Computed values

- Si-Si bond cleavage in SiH(SiH3)2-SiH3 (a cluster model of silicon) by OH⁻ in aqueous solution, 6 further explicit waters, etchant at 1 mol/L, associative path: r²SCAN-D4/SMD//B3LYP-D4 (remark: this method missed its lab check) ΔG‡(25 °C, largest rise from reactants or any earlier minimum) 68.6 kJ mol⁻¹, log10 of the Eyring rate constant per bond (s⁻¹) at 25 °C and 1 M etchant 0.8